Computed values

Crystal & Symmetry & Case & Method & Remark & Result \\
\hline
TiAl$_2$ & Cmmm & substitutional Ti on the Al sublattice paired with a single Al vacancy, axes labelled so that a is shorter than b & PBEsol & the same calculation in r2SCAN missed its lab check on diffusion in compounds & migration barrier (along c) 1.33 eV; activation energy of diffusion, formation plus migration (along c, stoichiometric crystal at 300 °C) 4.06 eV \\
GaAs & - & migration of the P$_\text{As}$–V$_\text{As}$ pair, path: the lowest for long-range travel, charge -1 & r2SCAN & - & migration barrier 2.38 eV \\
the Ru vacancy on Ru/Si-terminated CsCl-type RuSi(211) & - & ideal cut & RPBE & the same calculation in r2SCAN missed its lab check on pure metals' adatoms; a lower path may exist; this ideal face wouldn't be stable in equilibrium & migration barrier (across [01-1]) 2.95 eV \\
TiN & Fm$\bar{3}$m & Fe$_\text{i}$ migration & r2SCAN & not checked against measurements & migration barrier (in all three dimensions) 0.79 eV; solution energy at the highest saddle (against bulk Fe) 7.77 eV \\